At the optPBE-vdW level, Au2 Nb1 V1 (space group P4/mmm) (under biaxial strain of +1.5% in the (110) plane, other dimensions fixed) (remark: without LO-TO splitting) shows a highest-frequency Γ mode without LO–TO splitting of 178 1/cm.
According to SevenNet-l3i5 (machine-learned potential), Cd1 Hg2 Te3 (space group Cmc2_1) has a transverse elastic wave velocity in the polycrystal of 1.302 km s⁻¹ and a Debye temperature from elastic wave velocities of 130.9 K.
According to r2SCAN+rVV10+SOC, Cd3 Ga3 S2 Sb3 Se1 (space group Cm) has an atomic volume of 27 Å3/atom.
According to GGA-PBEsol, Ca2 Mg3 Pd2 (space group C2/m) (+2% equibiaxial strain in (001)) has a lowest zone-centre optic mode frequency (negative when imaginary) of 75.74 1/cm.
According to GGA-PBEsol, As1 Ba4 Bi1 O1 (space group I4mm) has a Debye temperature from elastic wave velocities of 181.1 K.
According to r2SCAN meta-GGA, Ca1 Ga2 In1 (space group Cmcm) has a DOS within ~0.2 eV of E_F of 0.368 states/eV per atom.
According to r2SCAN meta-GGA, As6 In7 P1 (space group R3m) (ε_[11-20] = -1%, uniaxial) has an avg. transverse strain ε_T of 0.272 %.
According to WC, Pb2 S3 Se1 Sn2 (space group Pmmm) has an atomic volume of 26 Å3/atom.
According to GGA-PBEsol, Li7 O6 Ta1 (space group R3) (ε_[0001] = -1.2%, uniaxial) has a lowest zone-centre optic mode frequency (negative when imaginary) of 179.2 1/cm, an average high-frequency dielectric constant of 3.482, a directionally averaged long-wavelength refractive index of 1.866 and a birefringence n_∥ − n_⊥ relative to the optic axis of 0.034.
According to PBEsol on HSE06 bands + SOC, In1 N2 Sc1 (space group C2/m) (ε_[001] = +2.4%, uniaxial) has an isotropically averaged electron mobility μ_e at 300 K of 532.9 cm²/(V s), an electron mobility parallel to the applied stress at 300 K of 544.3 cm²/(V s) and an electron mobility μ_e at 300 K averaged over directions normal to the stress axis of 527.1 cm²/(V s).
According to GGA-PBEsol, Br1 Cl1 I2 K2 Mg1 (space group Immm) has a static dielectric constant of 9.
At the rev-vdW-DF2 level, Au1 Br6 Cu1 (space group R-3) shows an atomic volume of 26 Å3/atom.
At the GGA-PBEsol level, Al1 As2 B1 (space group R3m) (-2% equibiaxial strain in (0001)) (remark: without LO-TO splitting) shows a highest-frequency Γ mode without LO–TO splitting of 634 1/cm.
At the r2SCAN meta-GGA level, Cd2 Se5 Sn2 Zn1 (space group R3m) shows an atomic volume of 30 Å3/atom.
At the GGA-PBEsol level, SrMgGa2 (space group Fm-3m) shows a computed band gap E_g of 0.0 eV.
According to DFT-LDA, Ca1 In2 O4 (space group Fd-3m) (remark: doubtful: it includes the strain energy of another functional's geometry) has an E_form of -2.3 eV atom⁻¹.